Computed values

- BaO₇Si₂Ti (C2, No. 5): r²SCAN shifted to the HSE06 gap refractive index at 589 nm (along b) 1.91, refractive index at 589 nm (at 25° from c) 1.92, refractive index at 589 nm (at 17° from a) 1.96
- AgCl₅CsSc (C2/c, No. 15): r²SCAN+rVV10 shifted to the HSE06 gap refractive index at 589 nm (at 33° from a) 1.79, refractive index at 589 nm (at 48° from c) 1.84, refractive index at 589 nm (along b) 1.85
- AcH₈IrNa₂ (P3̄m1, No. 164): r²SCAN shifted to the HSE06 gap refractive index at 589 nm (across c) 2.12, refractive index at 589 nm (along c) 2.20
- Br₃TlZn (P1, No. 1): r²SCAN+rVV10 shifted to the HSE06 gap refractive index at 589 nm (at 41° from b) 2.04, refractive index at 589 nm (at 30° from c) 2.08, refractive index at 589 nm (at 38° from a) 2.11
- ZnSnO3 (Pnma): r²SCAN shifted to the HSE06 gap refractive index at 589 nm (along a) 2.07, refractive index at 589 nm (along b) 2.05, refractive index at 589 nm (along c) 2.05
- BiLiSnTe₃ (P3m1, No. 156): r²SCAN shifted to the HSE06 gap+SOC refractive index at 589 nm (across c) 4.38, refractive index at 589 nm (along c) 5.03
- CaPb2SnS4 (P2/m): r²SCAN+rVV10 shifted to the HSE06 gap refractive index at 589 nm (along b) 4.08, refractive index at 589 nm (at 51° from c) 4.16, refractive index at 589 nm (at 32° from a) 4.09
- La₂O₇SrW (P2₁/c, No. 14): r²SCAN shifted to the HSE06 gap refractive index at 589 nm (along b) 2.13, refractive index at 589 nm (at 51° from a) 2.16, refractive index at 589 nm (at 36° from c) 2.18